Simulation summary

According to rev-vdW-DF2, HBr/Ir(111), clean surface (undissociated, 0.98 molecules/nm²) (remark: at best metastable, as a reacted form is lower in r2SCAN+rVV10) has a shortest interfacial Br-Ir bond, adsorbate Br to substrate Ir of 2.68 Å.